Computed values

Within DFT-LDA, barium metaniobate (BaNb$_{2}$O$_{6}$) (space group C2/m, #12) (remark: doubtful: it includes the strain energy of another functional's geometry) is found to have a formation energy of -3.21 eV/atom. dialuminum trisulfide (Al$_{2}$S$_{3}$) (space group Cc, #9) was studied in PET-OMAD-S+D3(BJ) (machine-learned potential), where its formation energy equals -1.13 eV/atom. In the lab, Al2S3 (P61) shows a formation enthalpy of -1.5 eV/atom (298 K, combustion microbomb calorimetry). Within MACE-MPA-0 (machine-learned potential), Hf$_{4}$CO$_{3}$ (space group P4/mmm, #123) is found to have a formation energy of -2.10 eV/atom. Ti$_{5}$HfN$_{6}$ (space group P$\bar{3}$m1, #164) was studied in SevenNet-l3i5 (machine-learned potential), where its formation energy equals -1.77 eV/atom. NaLiZnS$_{2}$ (space group P3m1, #156) was studied in WC, where its formation energy equals -1.09 eV/atom. hafnium tungstate (HfW$_{2}$O$_{8}$) (space group P$\bar{3}$m1, #164) was studied in N12 (remark: doubtful: it includes the strain energy of another functional's geometry), where its formation energy equals -2.47 eV/atom. Within AM05, Mg$_{3}$AuAg$_{2}$ (space group P4/mmm, #123) is found to have a formation energy of -0.35 eV/atom. ZnHfO3 (space group R3c) was studied in RPA@r²SCAN, where its formation energy equals -2.90 eV/atom.